Calculated properties

Formula & Space group & System & Functional & E_f [eV] \\
\hline
RhAu2Zn3 intermetallic & P4/mmm & neutral V_Zn (14-fold site), relative to the pure elements, supercell of 24 atoms & DFT (r2SCAN) & 0.72 \\
barium vanadium nitride (Ba2VN3) & Cmcm & neutral v_N (5-fold site), relative to the pure elements, supercell of 36 atoms & PET-OMat-S (machine-learned potential) & 2.37 \\
Ti4C3O & R-3m & neutral N interstitial, 32-atom cell, from the pure elements & DFT (r2SCAN) & 1.58 \\
cadmium mercury zinc telluride (CdHg2ZnTe4) & R3m & neutral V_Te (next to 4 Hg), relative to the pure elements, supercell of 32 atoms & DFT (r2SCAN) & 1.68 \\